Calculated properties

HISS predicts that ZrCoNi (Cmcm) has a Θ_D (elastic) of 381.3 K.
hybrid DFT (HSE06) gives MgZrN₂ (P3m1, #156) a Θ_D (elastic) of 570.5 K.
hybrid DFT (HSE06) gives LiZnBN₂ (I-4m2, #119) a Θ_D (elastic) of 462.7 K.
DFT (PBEsol) predicts that In4AlAs3Sb2 (Imm2) has a Θ_D (elastic) of 232.2 K.
DFT (r2SCAN) gives FeIr₃ (Pm-3m, #221) a Θ_D (elastic) of 396.6 K.
DFT (r2SCAN) predicts that ordered BaRu₂As₁.₅P₀.₅ (Amm2, #38) has a Θ_D (elastic) of 293.8 K.
DFT (r2SCAN) gives Sc₅TiRu₈In₂ (P2/m, #10) a Θ_D (elastic) of 388.6 K.
DFT (r2SCAN) predicts that CsBiH (C2/m, #12) has a Θ_D (elastic) of 94.76 K.
DFT (PBEsol) gives Ni₅Al₆ (Immm, #71) a Θ_D (elastic) of 538.6 K.
GFN1-xTB (tight binding) gives Ga₃AlNP₃ (Pmm2, #25) a Θ_D (elastic) of 406.3 K.
DFT (r2SCAN) gives K₂LiSb (Cmcm, #63) a Θ_D (elastic) of 196.8 K.
DFT (PBEsol) gives AlPS2Se2 (P1) a Θ_D (elastic) of 243.6 K.
DFT (PBEsol) gives LaAuO₃ (Ama2, #40) a Θ_D (elastic) of 327.0 K and a direction-averaged hole mass m_h (harmonic mean) of 1.659 mₑ.
DFT (PBEsol) gives NaSrSbCl₆ (P312, #149) a Θ_D (elastic) of 165.9 K.
DFT (PBEsol) predicts that Sr₄Al₅Sn (Amm2, #38) (on the lattice of Sr4Al5Ga) has a Θ_D (elastic) of 289.3 K.
DFT (PBEsol) predicts that Li₃AcAs₂ (P-3m1, #164) has a Θ_D (elastic) of 320.5 K.
DFT (r2SCAN) gives Nb₃B₄ (Immm, #71) a Θ_D (elastic) of 815.3 K.
DFT (PBEsol) gives Pd6Cu2Zn (Fmmm) a Θ_D (elastic) of 323.2 K.
DFT (PBEsol) gives Ge2HfSiO8 (Pmmm) (on the lattice of Ge2TiSiO8) a Θ_D (elastic) of 564.4 K.
DFT (PBEsol) gives TiNb₂Ge (Cmcm, #63) a Θ_D (elastic) of 350.7 K.
DFT (PBEsol) predicts that Mn₃Si (Pm-3m, #221) has a Θ_D (elastic) of 486.6 K.
DFT (PBEsol) predicts that Mn5Au (P-62m) has a Θ_D (elastic) of 484.0 K.
PET-OMat-S (machine-learned potential) predicts that Fe₃Al₄ (C2/m, #12) (remark: doubtful: it relaxed to a cell whose proportions differ from the given one's by over 8%) has a Θ_D (elastic) of 476.7 K.
BEEF-vdW gives Cs₂UO₂Br₄ (C2/m, #12) a Θ_D (elastic) of 94.26 K.
DFT (PBEsol) gives LaZnSi (P-6m2, #187) a Θ_D (elastic) of 378.1 K.
DFT (PBEsol) gives ScCoC2 (Amm2) a Θ_D (elastic) of 688.3 K.
WC predicts that SrLa₂SnO₆ (R-3, #148) has a Θ_D (elastic) of 370.6 K.
DFT (r2SCAN) predicts that HfIrPd (Cmcm, #63) has a Θ_D (elastic) of 256.9 K.
DFT (r2SCAN) gives NbZn₂Tl (P4/mmm, #123) a Θ_D (elastic) of 324.9 K.
HISS predicts that K₅AgO₂Te (P4/mmm, #123) has a Θ_D (elastic) of 212.1 K.
DFT (r2SCAN) gives wurtzite-derived Mg₂PN₃ a Θ_D (elastic) of 831.1 K.
MACE-MPA-0 (machine-learned potential) predicts that Ti₂AuAg (Pmm2, #25) has a Θ_D (elastic) of 244.8 K.